Calculated properties

At the DFT (LDA) level, Zr$_{2}$O (P-3m1, No. 164) (remark: doubtful: it includes the strain energy of another functional's geometry) shows an enthalpy of formation of -2.04 eV/atom.
At the r2SCAN+D3(BJ) level, Cl substituting for Te (site 1 of 4) in Pt5PdTe12 (C2/m) (1 in 24) shows a lattice constant a of 6.903 Å, a lattice parameter b of 11.95 Å, a lattice parameter c of 11.54 Å, an average nearest-neighbor distance at the 3-coordinate dopant site of 2.735 Å and a volume change per atom of -0.166 %.
According to DFT-HSE06, VPd$_{2}$Au (R3m, No. 160) has a computed band gap E$_{g}$ of 0.00 eV.
According to SOGGA, a neutral vacant vanadium site (site 1 of 2) in V$_{3}$GaN (Cmcm, No. 63) (calculated in a cell of 30 atoms) has a DOS near E$_{F}$ (about ±0.4 eV) of 0.762 states/eV per atom.
According to DFT-r2SCAN, a neutral Se vacancy (next to 1 Mg, 3 Na and 2 Zr) in Na2MgZrSe4 (P2/m) (32-atom cell, from the pure elements) has a formation energy E$_{f}$ of 3.58 eV.
According to PBE0@PBE, the rocksalt AgCl (001) surface (film 16.3 angstroms in thickness) has an electron affinity χ of 3.82 eV. As measured, AgCl (Fm-3m) has an electron affinity of 3 eV.
At the DFT-HSE06 level, Sr2IrNiO6 (I4/m) shows a net magnetic moment μ of 0.50 Bohr magnetons per atom.
According to DFT-PBEsol, the (110) surface of Ti3Pt5 (P4/mmm) (9.3 Å film) has an E$_{surf}$ of 1.71 J m-2.
At the DFT (LDA) level, Sc$_{4}$Ir$_{2}$CuAgAl$_{8}$ (Cm, No. 8) shows a DOS near E$_{F}$ (about ±0.4 eV) of 0.461 states/eV per atom.
At the DFT-r2SCAN level, indium-site aluminum in wurtzite InP (P6$_{3}$mc, No. 186) (1 in every 24 substituted) shows a lattice constant a of 4.155 Å, a lattice parameter c of 6.824 Å, an average nearest-neighbor distance at the 4-coordinate dopant site of 2.401 Å and a volume change per atom of -0.961 %.
At the DFT-PBEsol level, Ta3Nb4C2N5 (P3m1) shows a DOS near E$_{F}$ (about ±0.4 eV) of 0.366 states/eV per atom, a G$_{VRH}$ of 212.3 GPa, a polycrystalline Young's modulus (Hill) of 524.4 GPa, a C11 of 593.0 GPa, a C12 of 212.8 GPa and a C13 of 136.8 GPa.
According to DFT-r2SCAN, the (010) surface of Ta4W3 (Cm) (4.8 Å film) has an average nearest-neighbor distance ⟨d$_{NN}$⟩ of 2.602 Å, a slab thickness d between the centres of the outermost atoms of 2.985 Å and a smallest interatomic separation of 2.452 Å.
At the mBEEF level, ZrNi$_{2}$Cu$_{3}$ (Cmmm, No. 65) shows a DOS near E$_{F}$ (about ±0.4 eV) of 0.575 states/eV per atom.
At the BEEF-vdW level, the (010) surface of Pb5SnTe6 (C2/m) (13.6 Å film) (remark: doubtful: it includes the strain energy of another functional's geometry) shows an E$_{surf}$ of 0.29 J m-2.
According to SCAN+rVV10, TiTaB3 (Cmcm) has a DOS near E$_{F}$ (about ±0.2 eV) of 0.153 states/eV per atom.
According to DFT-PBEsol, cobalt-site manganese in TlCoB$_{2}$O$_{6}$ (R-3, No. 148) (1 in every 4 substituted) (remark: doubtful: the cells may be in different spin or electronic states, so their differences needn't come from the stated change) has a cell spin magnetic moment of 14 μB and a max. atomic spin moment m$_{s}$ of 2.834 μB.
According to r2SCAN+D3(BJ)-ATM, a neutral F vacancy (3-fold site) in BiF3 (Pnma) (32-atom cell) (remark: doubtful: it relaxed to a cell whose proportions differ from the given one's by over 8%) has a cell spin magnetic moment of 1 μB and a max. atomic spin moment m$_{s}$ of 0.162 μB.
According to DFT-PBEsol, plutonium-site zirconium in PuNi$_{2}$Si$_{2}$ (I4/mmm, No. 139) (1 in every 8 substituted) has a DOS near E$_{F}$ (about ±0.4 eV) of 1.568 states/eV per atom, a spin polarisation near the Fermi level of 6.51 %, a cell spin magnetic moment of 5.8 μB and a max. atomic spin moment m$_{s}$ of 4.681 μB.
At the DFT-r2SCAN level, WRu$_{2}$Pt (Cmcm, No. 63) shows a DOS near E$_{F}$ (about ±0.4 eV) of 0.496 states/eV per atom, a G$_{VRH}$ of 187.6 GPa, a polycrystalline Young's modulus (Hill) of 473.0 GPa, a polycrystalline Poisson's ratio ν (Hill average) of 0.261, a longitudinal wave velocity of the polycrystalline aggregate of 5.868 km s⁻¹ and a transverse sound velocity v$_{t}$ of the polycrystalline aggregate of 3.339 km s⁻¹.
At the DFT-PBEsol level, a neutral Co-on-Pt antisite in PdPtCo2Ge2 (P4mm) (24-atom cell, from the pure elements) shows a formation energy E$_{f}$ of 0.93 eV.
According to optPBE-vdW, FeCoPd4Ni5 (Cm) has a DOS near E$_{F}$ (about ±0.4 eV) of 1.150 states/eV per atom, a spin polarisation near the Fermi level of -58.29 % and a max. atomic spin moment m$_{s}$ of 2.895 μB.
At the HSE03 level, the InAl$_{2}$As$_{3}$ (010) surface (Cc, No. 9) (film 6.2 angstroms in thickness) (remark: doubtful: it includes the strain energy of another functional's geometry) shows an E$_{surf}$ of 0.72 J m-2.
According to MACE-MPA-0 (machine-learned potential), Mg$_{3}$PdAl$_{3}$Ge$_{2}$ (P-62m, No. 189) has a G$_{VRH}$ of 34.07 GPa, a polycrystalline Young's modulus (Hill) of 89.25 GPa, a C11 of 125.7 GPa, a C12 of 55.47 GPa, a C13 of 58.37 GPa and a C33 of 109.6 GPa.
At the DFT-HSE06 level, indium-site gold in wolframite InTaO$_{4}$ (P2/c, No. 13) (1 in every 4 substituted) shows a computed widest band gap in the vicinity of the Fermi level of 2.032 eV and a computed E$_{gap}$ (HOMO-LUMO) of 1.391 eV.
According to DFT (LDA), indium-site hafnium (11-fold site) in Pt$_{2}$In$_{3}$ (P-3m1, No. 164) (16.7% Hf substitution) has a DOS near E$_{F}$ (about ±0.4 eV) of 0.292 states/eV per atom.
According to DFT-HSE06, vanadium-site bismuth in HfVO$_{4}$ (C2/m, No. 12) (1 in every 6 substituted) has a lattice constant a of 12.76 Å, a lattice parameter b of 3.878 Å, a lattice parameter c of 6.799 Å, an average nearest-neighbor distance at the doped site of 2.040 Å and a volume change per atom of 4.097 %.
According to DFT-PBEsol, L12 TiRh$_{3}$ has a DOS near E$_{F}$ (about ±0.2 eV) of 0.918 states/eV per atom and a ⟨v$_{F}$⟩ of 4.059 10⁵ m/s.
According to DFT-PBEsol, the Ti$_{2}$RuRh (110) surface (Fm-3m, No. 225) (film 4.3 angstroms in thickness) has a computed band gap E$_{g}$ of 0.00 eV.
According to SOGGA, bismuth-site iron in Y$_{3}$Bi$_{2}$S (P-3m1, No. 164) (1 in every 8 substituted) has a DOS near E$_{F}$ (about ±0.4 eV) of 0.485 states/eV per atom.
At the DFT-HSE06 level, TaRhCu4 (F-43m) shows a DOS near E$_{F}$ (about ±0.4 eV) of 0.218 states/eV per atom.
According to optB86b-vdW, a slab model of the (10-11) surface of AgCu$_{2}$Sn$_{4}$ (~7 Å thick, indexed on the ordered crystal's axes) has a DOS near E$_{F}$ (about ±0.2 eV) of 0.418 states/eV per atom.
At the DFT-r2SCAN level, a slab model of the (110) surface of MgZrAg (ca. 12 Å thick, in the ordered crystal's own setting, outermost Ag sites occupied by Cu) (remark: doubtful) shows an electron work function of 3.91 eV.